DFT results

* AgCu8Se6 [R-3], neutral copper vacancy (V_Cu) (7-fold site), pure-element reservoirs, 30-atom supercell: DFT (PBEsol) formation energy 0.05 eV
* ordered Cd0.75Hg0.25Se [Pm], neutral cadmium on the mercury site (Cd_Hg), biaxially strained by -1.2% in the (100) plane ({0001} in hexagonal notation), cell of 32 atoms, elemental reference states: PET-MAD-S 1.6 (machine-learned potential) formation energy -1.03 eV
* Y2PtAl6Ge4 [R-3m], neutral platinum on the germanium site (Pt_Ge) (7-fold site), pure-element reservoirs, 52-atom supercell: r2SCAN+SOC (remark: doubtful: it includes the strain energy of another functional's geometry) formation energy -1.17 eV
* Li2SO4 [Cmcm], neutral sulfur vacancy (V_S), pure-element reservoirs, 42-atom supercell: HSE06 hybrid DFT (remark: doubtful: it includes the strain energy of another functional's geometry) formation energy 9.46 eV
* Ni4AuAgIn6 [P2/m], neutral gold on the indium site (Au_In) (next to 1 Ag, 1 Au, 3 In and 4 Ni), pure-element reservoirs, 36-atom supercell: r2SCAN+rVV10 formation energy 0.57 eV
* Pd12Au3Bi [P4/mmm], neutral Au vacancy (site 2 of 2), 32-atom cell, from the pure elements: TM (remark: doubtful: it includes the strain energy of another functional's geometry) formation energy 2.08 eV
* CaAg2Cu9 [C2/m], neutral interstitial oxygen atom (O_i), pure-element reservoirs, 36-atom supercell: DFT (PBEsol) formation energy -0.94 eV
* Ca2PtNi3 [R-3m], neutral C interstitial, 24-atom cell, from the pure elements: r2SCAN meta-GGA formation energy -0.08 eV
* BaFeSi3 [I4mm], neutral Fe vacancy, 25-atom cell, from the pure elements: optB86b-vdW (remark: doubtful: it includes the strain energy of another functional's geometry) formation energy 0.16 eV
* CaLaCo4 [F-43m], neutral calcium on the lanthanum site (Ca_La), pure-element reservoirs, 24-atom supercell: r2SCAN-L (remark: doubtful: it includes the strain energy of another functional's geometry) formation energy 0.22 eV
* W3MoSSe7 [Pm], neutral selenium vacancy (V_Se) (site 3 of 7), pure-element reservoirs, 24-atom supercell: vdW-DF-cx (remark: doubtful: it includes the strain energy of another functional's geometry) formation energy 3.34 eV
* WPt9In2 [P4/mmm], neutral indium vacancy (V_In), pure-element reservoirs, 24-atom supercell: r2SCAN+SOC (remark: doubtful: it includes the strain energy of another functional's geometry) formation energy 2.57 eV